DFT results

Task: estimate the PBEsol result for AlNb6Ti (No. 166).
Answer: calculated Eg 0.00 eV

Q: What does r²SCAN+rVV10 give for PdSi2Y (No. 63)?
A: The formation enthalpy is -0.87 eV/atom.